First-principles data

formula & space group & case & theory & remark & result \\
\hline
2×1-reconstructed Si(100) slab with both atoms of every dimer singly F-terminated & - & surface Si atom (bonded to H and 3 Si; 1.5 Å below the adsorbate-free surface's top heavy atom) beside reacted SiH3(NiPr2) (split into C6H16FNSi (with F from the slab, with no bond to the surface) and H (on Si)), coverage 0.85 per nm² & PBEsol ΔSCF on r²SCAN+rVV10 geometries & its lab check passed, but had no case like this; other products may be lower; less sure, as electrons probably drifted into a level that the hole pulls down & Si 2p3/2 core-level binding energy (CLBE, from the surface's pre-adsorption vacuum level, aligned to one measured peak) 105.72 eV; Si 2p3/2 relative binding energy (substrate line set to zero) 0.08 eV \\
cubic boron arsenide & - & missing As atom (v$_{As}$), net spin 0 μB at charge +1 and 1 μB at charge 0 & DFT-r2SCAN & the same atoms are lower as another defect; such energies were too low in their lab check & photon energy of vertical emission on electron capture at charge +1, if radiative 0.82 eV; vertical excitation energy from the defect level to the CBM, initial charge state 0 0.94 eV; classical (Franck-Condon) emission energy for radiative hole capture at charge 0 0.44 eV; vertical hole photoionization energy of the defect in charge state +1 0.55 eV \\
near-interface H interstitial in SiO$_2$/Ge(001) & - & 4.2 Å into the Ge from interface 2, bonded to 2 Ge at charge +1, bonded to 1 Ge at charge -1 & DFT-r2SCAN & one site in one model; its depth differs with its charge; the same calculation in HSE06 missed its lab check & effective electron correlation energy, U_eff, of the defect in charge state 0 0.01 eV \\
BN & F-43m & C on N's site next to interstitial H, charge -1, spin 1/2, about Cs symmetry, nucleus: B with 1 C at 1.56 Å and 3 N at 1.58 to 1.59 Å, 2.16 Å from the atom with the most spin & DFT-HSE06 & this charge is never the stable one & ¹¹B nuclear quadrupole coupling eQV_zz/h -1.53 MHz; η$_{EFG}$ 0.06; N↑ − N↓ in the atom's Voronoi cell 0.038 electrons; PAW-sphere s spin population of the atom 0.005 electrons; integrated p spin density inside the atomic PAW sphere 0.008 electrons \\